Relaxed structures from a DFT study of these cases:
- bis(ethylbenzene)molybdenum adsorbed on amorphous Si2N2O with 1.7 NH2, 3.4 OH and 3.4 NH per nm²
- the reaction O-H* + Mo(PhEt)2 → O-Mo(PhEt)(PhEt·H)* (Mo(PhEt)2 = bis(ethylbenzene)molybdenum) on amorphous Si2N2O with 1.7 NH2, 3.4 OH and 3.4 NH per nm²
- the reaction N-H* + Mo(PhEt)2 → N-Mo(PhEt)(PhEt·H)* (Mo(PhEt)2 = bis(ethylbenzene)molybdenum) on amorphous Si2N2O with 1.7 NH2, 3.4 OH and 3.4 NH per nm²
- the reaction Mo(PhEt)2 → Mo(PhEt)* + PhEt (Mo(PhEt)2 = bis(ethylbenzene)molybdenum) on amorphous Si2N2O with 1.7 NH2, 3.4 OH and 3.4 NH per nm²

They can include metastable forms and reference structures, such as a clean host or a free molecule. Learned potentials proposed many of the starting structures, and made any amorphous part.

A slab (H24N38O18Si35), relaxed in r2SCAN+rVV10 with the first 43 atoms held:
115
Lattice="10.922 0 0 0.0679 10.7905 0 0 0 35" pbc="T T F"
H 0.708 9.594 6
H 10.115 7.177 6.79
N 0.896 10.101 6.853
H 7.608 5.787 6.981
H 4.85 7.588 7.139
H 3.106 3.447 7.18
H 0.412 4.178 7.15
H 6.426 8.573 7.28
H 3.903 5.499 7.486
H 7.761 3.693 7.649
O 9.733 1.228 7.785
H 4.053 0.94 7.923
N 7.094 8.241 7.956
Si 10.594 10.637 7.956
N 2.712 3.195 8.079
Si 4.576 6.609 8.206
Si 7.427 6.565 8.23
Si 10.137 7.73 8.165
N 9.49 9.339 8.226
N 7.232 0.273 8.261
Si 1.631 9.395 8.302
H 3.095 9.39 8.338
N 7.762 3.068 8.436
Si 1.142 3.917 8.402
H 6.286 0.528 8.525
Si 8.35 1.5 8.583
N 0.922 7.84 8.628
Si 3.59 1.934 8.909
Si 7.85 9.495 8.861
N 6.018 6.035 9.082
N 8.939 6.819 9.06
N 0.775 10.541 9.269
N 3.588 7.161 9.469
O 0.424 2.97 9.571
N 1.164 5.246 9.554
Si 1.85 6.815 9.665
O 4.874 2.335 9.835
O 2.588 1.441 10.069
Si 8.107 3.356 10.133
N 8.503 1.684 10.304
N 9.365 4.446 10.44
Si 9.002 6.091 10.548
Si 0.161 4.258 10.594
Si 1.458 0.439 10.609
N 7.653 9.66 10.61
Si 6.164 5.467 10.73
N 6.687 3.829 10.953
Si 3.831 7.171 11.188
Si 7.767 0.538 11.257
Si 5.567 2.568 11.288
O 10.336 6.609 11.291
N 2.101 7.253 11.347
O 2.45 10.032 11.269
N 7.524 6.309 11.392
O 4.795 5.887 11.497
N 0.434 1.039 11.888
N 6.268 1.113 11.973
O 4.387 8.366 12.143
Si 1.805 8.778 12.067
N 0.134 9.108 12.076
O 4.592 3.363 12.292
N 0.418 4.021 12.322
Si 7.959 9.207 12.315
N 8.797 10.727 12.537
Si 10.424 7.639 12.555
Si 10.466 10.613 12.683
Si 0.831 2.422 12.866
Si 8.008 6.412 13.037
N 8.825 7.916 12.974
N 2.45 2.235 13.331
Si 5.913 0.172 13.441
N 6.624 9.33 13.401
Si 3.685 3.372 13.601
Si 10.742 5.073 13.719
N 0.362 6.741 13.707
N 2.307 8.675 13.719
Si 3.98 8.972 13.658
N 4.301 10.68 13.741
N 8.981 5.154 13.765
O 3.197 4.822 14.11
O 10.899 2.148 14.26
N 6.87 6.457 14.294
O 10.715 10.471 14.314
Si 3.244 1.126 14.407
O 6.589 0.963 14.721
Si 6.442 8.099 14.694
O 6.806 3.687 14.801
Si 1.375 7.669 14.781
N 4.381 2.411 14.87
Si 7.682 5.053 14.984
N 4.775 8.218 14.955
N 0.626 4.563 15.144
Si 0.334 0.881 15.226
Si 6.034 2.364 15.359
H 4.249 7.474 15.41
N 2.017 0.666 15.511
Si 2.258 5.01 15.465
H 10.785 9.086 15.528
H 0.337 3.696 15.566
N 2.358 6.678 15.783
O 0.517 8.484 15.908
O 7.393 8.478 15.976
H 7.437 9.418 16.175
H 2.278 10.708 16.168
H 3.371 3.388 16.455
N 8.049 5.223 16.625
O 10.513 0.997 16.661
H 9.553 1.052 16.651
O 2.826 4.146 16.717
H 2.204 6.91 16.759
H 8.492 6.08 16.926
N 6.367 2.299 17.033
H 8.389 4.429 17.145
H 6.018 1.523 17.575
H 6.263 3.157 17.558

A slab (C16H44MoN38O18Si35), relaxed in r2SCAN+rVV10 with the first 43 atoms held:
152
Lattice="10.922 0 0 0.0679 10.7905 0 0 0 35" pbc="T T F"
H 0.708 9.594 6
H 10.115 7.177 6.79
N 0.896 10.101 6.853
H 7.608 5.787 6.981
H 4.85 7.588 7.139
H 3.106 3.447 7.18
H 0.412 4.178 7.15
H 6.426 8.573 7.28
H 3.903 5.499 7.486
H 7.761 3.693 7.649
O 9.733 1.228 7.785
H 4.053 0.94 7.923
N 7.094 8.241 7.956
Si 10.594 10.637 7.956
N 2.712 3.195 8.079
Si 4.576 6.609 8.206
Si 7.427 6.565 8.23
Si 10.137 7.73 8.165
N 9.49 9.339 8.226
N 7.232 0.273 8.261
Si 1.631 9.395 8.302
H 3.095 9.39 8.338
N 7.762 3.068 8.436
Si 1.142 3.917 8.402
H 6.286 0.528 8.525
Si 8.35 1.5 8.583
N 0.922 7.84 8.628
Si 3.59 1.934 8.909
Si 7.85 9.495 8.861
N 6.018 6.035 9.082
N 8.939 6.819 9.06
N 0.775 10.541 9.269
N 3.588 7.161 9.469
O 0.424 2.97 9.571
N 1.164 5.246 9.554
Si 1.85 6.815 9.665
O 4.874 2.335 9.835
O 2.588 1.441 10.069
Si 8.107 3.356 10.133
N 8.503 1.684 10.304
N 9.365 4.446 10.44
Si 9.002 6.091 10.548
Si 0.161 4.258 10.594
Si 1.463 0.435 10.609
N 7.655 9.663 10.609
Si 6.16 5.464 10.726
N 6.684 3.829 10.954
Si 3.829 7.169 11.189
Si 7.764 0.543 11.259
Si 5.562 2.567 11.297
O 10.333 6.605 11.298
N 2.098 7.249 11.348
O 2.452 10.025 11.269
N 7.518 6.319 11.378
O 4.793 5.884 11.498
N 0.449 1.039 11.894
N 6.261 1.107 11.969
O 4.377 8.364 12.149
Si 1.806 8.774 12.071
N 0.136 9.109 12.072
O 4.594 3.347 12.32
N 0.43 4.01 12.319
Si 7.959 9.217 12.311
N 8.802 10.731 12.535
Si 10.423 7.646 12.555
Si 10.47 10.616 12.684
Si 0.86 2.411 12.878
Si 8 6.43 13.013
N 8.823 7.924 12.972
N 2.466 2.221 13.385
N 6.62 9.33 13.39
Si 5.909 0.18 13.453
Si 3.721 3.342 13.658
Si 10.731 5.074 13.679
N 8.969 5.15 13.711
N 0.352 6.74 13.707
N 2.3 8.662 13.728
Si 3.972 8.969 13.666
N 4.299 10.671 13.768
O 3.193 4.786 14.155
O 10.909 2.134 14.264
N 6.857 6.45 14.272
O 10.725 10.46 14.313
Si 3.26 1.115 14.473
O 6.607 0.954 14.713
O 6.745 3.692 14.673
Si 6.439 8.1 14.665
Si 1.368 7.655 14.791
N 4.409 2.386 14.939
Si 7.653 5.003 14.878
N 4.773 8.194 14.95
N 0.551 4.565 15.134
Si 0.331 0.867 15.24
Si 6.108 2.357 15.435
H 0.339 3.623 15.428
H 4.264 7.424 15.38
Si 2.197 4.973 15.467
H 10.79 9.084 15.533
N 2.009 0.648 15.554
N 2.327 6.638 15.792
O 0.505 8.468 15.918
O 7.402 8.468 15.948
H 7.491 9.411 16.12
H 2.269 10.72 16.245
H 3.302 3.353 16.454
H 9.204 4.941 16.546
N 8.211 5.172 16.531
O 10.457 0.999 16.647
H 9.518 1.216 16.593
H 5.288 4.64 16.601
O 2.63 4.012 16.699
H 8.171 6.161 16.783
H 2.241 6.89 16.771
N 6.641 2.44 17.011
H 6.086 6.952 17.199
H 6.667 1.543 17.483
H 10.873 5.238 17.545
H 4.176 8.989 17.478
C 5.458 4.923 17.635
C 5.623 6.307 17.939
H 10.228 2.954 18.198
H 10.084 6.651 18.241
H 4.374 3.19 18.343
Mo 7.373 4.037 18.405
C 10.509 5.671 18.482
C 4.137 9.177 18.554
C 4.892 4.08 18.701
H 4.242 10.253 18.72
C 9.472 3.383 18.844
H 6.218 8.722 18.881
H 3.152 8.874 18.919
H 1.535 6.505 18.987
C 9.476 4.785 19.12
C 5.116 6.908 19.072
H 5.842 3.411 19.19
C 5.247 8.393 19.267
H 8.598 1.452 19.381
C 0.781 5.846 19.424
C 8.543 2.524 19.516
H 1.261 4.887 19.62
C 4.254 4.763 19.816
C 8.459 5.372 19.902
C 4.382 6.109 19.987
H 8.426 6.443 20.053
H 5.232 8.63 20.335
C 7.639 3.099 20.444
H 0.466 6.276 20.377
H 3.68 4.17 20.519
C 7.504 4.52 20.534
H 3.902 6.59 20.835
H 6.905 2.464 20.928
H 6.706 4.954 21.122

A slab (C16H44MoN38O18Si35), relaxed in r2SCAN+rVV10 with the first 43 atoms held:
152
Lattice="10.922 0 0 0.0679 10.7905 0 0 0 35" pbc="T T F"
H 0.708 9.594 6
H 10.115 7.177 6.79
N 0.896 10.101 6.853
H 7.608 5.787 6.981
H 4.85 7.588 7.139
H 3.106 3.447 7.18
H 0.412 4.178 7.15
H 6.426 8.573 7.28
H 3.903 5.499 7.486
H 7.761 3.693 7.649
O 9.733 1.228 7.785
H 4.053 0.94 7.923
N 7.094 8.241 7.956
Si 10.594 10.637 7.956
N 2.712 3.195 8.079
Si 4.576 6.609 8.206
Si 7.427 6.565 8.23
Si 10.137 7.73 8.165
N 9.49 9.339 8.226
N 7.232 0.273 8.261
Si 1.631 9.395 8.302
H 3.095 9.39 8.338
N 7.762 3.068 8.436
Si 1.142 3.917 8.402
H 6.286 0.528 8.525
Si 8.35 1.5 8.583
N 0.922 7.84 8.628
Si 3.59 1.934 8.909
Si 7.85 9.495 8.861
N 6.018 6.035 9.082
N 8.939 6.819 9.06
N 0.775 10.541 9.269
N 3.588 7.161 9.469
O 0.424 2.97 9.571
N 1.164 5.246 9.554
Si 1.85 6.815 9.665
O 4.874 2.335 9.835
O 2.588 1.441 10.069
Si 8.107 3.356 10.133
N 8.503 1.684 10.304
N 9.365 4.446 10.44
Si 9.002 6.091 10.548
Si 0.161 4.258 10.594
Si 1.46 0.435 10.612
N 7.654 9.662 10.608
Si 6.16 5.465 10.725
N 6.686 3.829 10.952
Si 3.831 7.169 11.189
Si 7.769 0.54 11.256
Si 5.568 2.568 11.29
O 10.335 6.606 11.296
N 2.102 7.252 11.348
O 2.451 10.03 11.279
N 7.516 6.317 11.38
O 4.791 5.881 11.495
N 0.438 1.037 11.895
N 6.269 1.111 11.968
Si 1.809 8.773 12.08
N 0.139 9.108 12.076
O 4.39 8.359 12.151
O 4.605 3.357 12.314
N 0.42 4.008 12.32
Si 7.961 9.212 12.309
N 8.801 10.728 12.535
Si 10.422 7.644 12.556
Si 10.469 10.61 12.69
Si 0.841 2.409 12.88
Si 7.992 6.422 13.02
N 8.819 7.918 12.966
N 2.463 2.217 13.341
Si 5.923 0.176 13.442
N 6.626 9.334 13.392
Si 3.68 3.368 13.612
Si 10.719 5.081 13.681
N 8.968 5.154 13.71
N 0.358 6.744 13.703
N 2.316 8.656 13.732
Si 3.989 8.964 13.67
N 4.316 10.676 13.753
O 3.144 4.8 14.111
O 10.932 2.121 14.286
N 6.866 6.45 14.295
O 10.717 10.45 14.317
Si 3.257 1.114 14.422
O 6.603 0.986 14.708
Si 6.461 8.108 14.688
O 6.855 3.666 14.753
Si 1.381 7.643 14.797
N 4.384 2.424 14.904
Si 7.708 5.039 14.942
N 4.794 8.214 14.966
N 0.52 4.575 15.133
Si 0.35 0.838 15.24
Si 6.043 2.385 15.347
Si 2.162 4.956 15.449
H 4.284 7.468 15.437
N 2.04 0.624 15.516
H 0.252 3.677 15.501
H 10.779 9.051 15.574
N 2.334 6.615 15.794
O 0.54 8.468 15.929
O 7.462 8.5 15.924
H 7.581 9.44 16.092
H 2.306 10.629 16.128
H 3.324 3.319 16.343
O 10.437 0.867 16.625
O 2.584 3.894 16.599
H 4.832 5.247 16.599
N 8.2 5.229 16.583
H 9.127 4.859 16.834
H 8.243 6.221 16.82
H 2.216 6.848 16.776
N 6.316 2.418 17.067
H 7.181 1.947 17.32
H 10.848 1.236 17.41
H 6.39 7.098 17.405
H 5.578 1.991 17.616
C 5.126 5.345 17.639
H 4.784 8.997 17.632
C 5.974 6.416 18.139
H 8.912 2.164 18.205
H 0.095 3.589 18.34
H 4.161 3.53 18.44
Mo 6.978 4.424 18.383
H 1.704 5.171 18.373
H 10.834 7.02 18.392
C 10.049 3.992 18.632
C 8.832 3.142 18.678
C 4.736 4.423 18.65
C 4.624 9.237 18.686
H 4.698 10.323 18.806
H 3.606 8.939 18.949
C 9.899 5.248 19.102
C 1.472 5.789 19.239
C 0.04 6.303 19.218
H 2.195 6.609 19.27
H 6.649 8.873 19.308
C 5.603 7.031 19.432
C 8.547 5.553 19.619
C 5.645 8.518 19.578
C 8.02 3.203 19.884
H 8.354 6.578 19.925
C 5.158 4.745 19.958
H 1.65 5.169 20.121
H 10.768 6.883 20.127
H 7.619 2.34 20.401
C 7.892 4.528 20.385
C 5.203 6.158 20.368
H 5.481 8.789 20.624
H 5.025 3.989 20.725
H 7.339 4.754 21.285
H 4.862 6.455 21.355
